Computed values

RPBE gives η2-CuAl a ΔE_Cl* − ΔE_OH* from RPBE of 0.025 eV. RPBE gives BaAu4Zn6 (P-6m2, hexagonal) (remark: −1.00 eV on another face) a ΔE_Cl* − ΔE_OH* from RPBE of -0.772 eV.